DFT results

Compound  Space group  Case  Method  Remark  Result
the reaction SiCl(CH3)2* → SiClCH3* + CH3* on Ni(111)  -  -  RPBE//rev-vdW-DF2  -  activation barrier from the adsorbed reactant 0.72 eV
α-AlF3(01-12) at its fivefold site  -  reaction Al* + 3 F* + 3 SiH4(g) → Al vacancy + AlH3(g) + 3 SiH3F(g) at a top Al atom (originally bonded to 5 F), 1.92 nm² cell  rev-vdW-DF2//r2SCAN+rVV10  r2SCAN+rVV10 missed its lab check on which materials etch  overall reaction energy per atom removed 6.56 eV
amorphous InGaZnO<sub>4</sub>  -  O atom (bonded to 1 In and 2 Zn; 2.67 Å from the defect) at an O vacancy (charge +2; the missing O was bonded to 1 In, 1 Ga and 1 Zn; nearest metals Ga at 2.1 Å, Zn at 2.1 Å, In at 2.5 Å, Ga at 3.0 Å and Zn at 3.4 Å)  r2SCAN  not checked against measurements; a learned potential made the glass; without the cell's charged background, about 0.2 eV higher per unit of positive charge; with the core hole its sign may differ  initial-state O 1s binding-energy shift (relative to its element's mean in the defect-free film) -0.33 eV; initial-state O 1s binding-energy shift (relative to the same atom without the defect) 0.33 eV
polar orthorhombic (Pca21) HfO2 with Be on 6.25% of the cation sites and compensating vacancies on 3.12% of the O sites  -  stress-free, one quasi-random Hf30Be2O62 cell, uniform polarization reversal with the polar and spacer layers swapping roles  r2SCAN+rVV10  another path to the same state is lower  volume per cation site (at the transition state) 35.04 Å³; calculated band gap (at the transition state) 4.65 eV
nickel monosilicide  Pnma  interstitial C atom  RPBE  not checked against measurements  formation energy relative to that of C's most stable site (extreme Ni-rich limit, where a native defect costs no energy) 0.72 eV; formation energy relative to that of C's most stable site (extreme Si-rich limit, where a native defect costs no energy) 1.52 eV; formation energy relative to that of C's most stable site (chemical potentials midway between their two extremes) 0.58 eV
bare Cu(111)  -  Si atom (bonded to 2 Cl, and to 3 Cu of the surface) of intact adsorbed SiCl2, coverage 1.14 per nm²  r2SCAN ΔSCF on r2SCAN+rVV10 geometries  its lab check passed, but had no case like this; at best metastable, as a reacted form is lower  core-level Si 2p3/2 binding energy (from the Fermi level, calibrated to one measured line) 100.38 eV
Ti(CH<sub>3</sub>)(NH<sub>2</sub>)Cl<sub>3</sub>* + H* → Ti(NH<sub>2</sub>)Cl<sub>3</sub>* + CH<sub>4</sub>* on TiN(100) (N/Ti termination)  -  -  optB88-vdW//rev-vdW-DF2  this method puts whole depositions too far uphill  reaction energy (each species adsorbed separately) -1.42 eV
tungsten interstitial in amorphous W<sub>39</sub>Si<sub>23</sub>N<sub>38</sub>  -  relaxed from the largest voids, mean over sites  RPBE on r2SCAN geometries  not checked against measurements; a learned potential made the glass; the glass settled further at some sites  solution energy (against bulk W) 0.60 eV
the reaction Ru(cyclo[C(CHCH3)CHCHCHCH])(dmpd)* → Ru(dmpd)* + cyclo[C(CHCH3)CHCHCHCH]* on Ru(10-11)  -  dmpd: 2,4-dimethylpentadienyl  rev-vdW-DF2  this method puts whole depositions too far uphill; close to its periodic image, so may depend on the cell's size  reaction energy (each species adsorbed separately) -1.03 eV
CH<sub>3</sub>NC(CH<sub>3</sub>)NCH* → CH<sub>3</sub>NC(CH<sub>3</sub>)NC* + H* on Ir(111)  -  -  r2SCAN+rVV10//rev-vdW-DF2  the same calculation in rev-vdW-DF2 missed its lab check  activation barrier from the adsorbed reactant 0.75 eV
gaseous CHClBrI⁺  -  doublet, rearranged, cation of: bromochloroiodomethane  ωB97X-D3(BJ)  -  Hirshfeld spin population on the H atom 0.00; Hirshfeld spin population on the Cl atom 0.00; Hirshfeld spin population on the Br atom 0.35; Hirshfeld spin population on the I atom 0.64
amorphous 4:1:1 indium-gallium-zinc oxide  -  O atom (neighbours Ga at 1.86 Å (which has 4 O), In at 2.05 Å (5 O), In at 2.10 Å (5 O)), defect-free, quenched sample 3, 1 eV broadening, energy scale calibrated to ZnO's measured peak  r2SCAN with half a core hole  such values missed their lab check; a learned potential made the glass  onset of the O K-edge absorption (where the cross-section reaches 0.25 Mb) 531.86 eV; centroid of the O K-edge absorption (over 528 to 548 eV) 539.03 eV; peak energy of the O K-edge absorption (1st of 3 peaks) 534.8 eV; peak energy of the O K-edge absorption (2nd of 3 peaks) 538.0 eV; peak energy of the O K-edge absorption (3rd of 3 peaks) 543.0 eV